Computed values

compound	space group	system	theory	remark	result
cubic Co	Fm3̄m	free-standing (111) slab, 1.4 nm thick,, thickness of 7 atomic planes	DFT (PBEsol)	-	highest atom-resolved magnetic moment 1.70 μ_B; lowest site magnetic moment (largest moment taken as positive) 1.60 μ_B; sum of local magnetic moments per 7-atom cell 11.47 μ_B
hexagonal Ru	P6₃/mmc	free-standing (112̄0) slab, 1.35 nm thick,, thickness of 10 atomic planes	PBEsol on rescaled r²SCAN geometries	functionals differ widely on its moments	highest atom-resolved magnetic moment 0.10 μ_B; lowest site magnetic moment (largest moment taken as positive) 0.00 μ_B; sum of local magnetic moments per 20-atom cell 0.40 μ_B
cubic Ir	Fm3̄m	unsupported Ø 0.44 nm nanowire with [111] axial orientation, made, 7 atoms per unit cell	r2SCAN meta-GGA	magnetic here, unlike the bulk, perhaps spuriously; another spin state competes	highest atom-resolved magnetic moment 1.48 μ_B; lowest site magnetic moment (largest moment taken as positive) 0.36 μ_B; sum of local magnetic moments per 7-atom cell 7.52 μ_B
cubic AlCo	Pm3̄m	unsupported Ø 1.26 nm nanowire with [111] axial orientation, made, 54-atom Al₂₇Co₂₇ repeat unit	DFT (PBEsol)	functionals differ widely on its moments	highest atom-resolved magnetic moment 0.59 μ_B; lowest site magnetic moment (largest moment taken as positive) -0.01 μ_B; sum of local magnetic moments per 54-atom cell 7.98 μ_B